Calculated properties

## the reactant complex of the gas-phase reaction Ru(C2H5)Cp(CO)2 + Si(OH)2(OSiH3)2 → Ru(OSi(OH)(OSiH3)2)Cp(CO)2 + C2H6, singlet; second reactant: a molecular model of a geminal silanol; surface modeled: silica
ωB97X-D3(BJ) results
Ru-C distance (bond that the reaction breaks): 2.14 Å
Ru-C Mayer bond order (bond that the reaction breaks): 0.90
H-O distance (bond that the reaction breaks): 0.97 Å
H-O Mayer bond order (bond that the reaction breaks): 0.88
Ru-O distance (bond that the reaction forms): 3.86 Å
Ru-O Mayer bond order (bond that the reaction forms): 0.00